With hybrid DFT (HSE06), we obtain for the (100) surface of Sr2TiO3F2 (P4/nmm) (7.5 Å film) a CBM depth below vacuum of 1.58 eV.

With hybrid DFT (HSE06), we obtain for the (100) surface of In4AlP2Sb3 (C2) (9.7 Å film) an ionization energy of 4.55 eV.